Computed values

[ωB97X-D3(BJ)] reactant complex of the gas-phase oxidative addition Rh(C2H4)Cp + HBr → RhH(C2H4)CpBr, singlet: Br-H distance (bond that the reaction breaks) = 1.43 Å, Br-H Mayer bond order (bond that the reaction breaks) = 0.94, Rh-Br distance (bond that the reaction forms) = 2.50 Å, Rh-Br Mayer bond order (bond that the reaction forms) = 0.45, Rh-H distance (bond that the reaction forms) = 3.18 Å, Rh-H Mayer bond order (bond that the reaction forms) = 0.00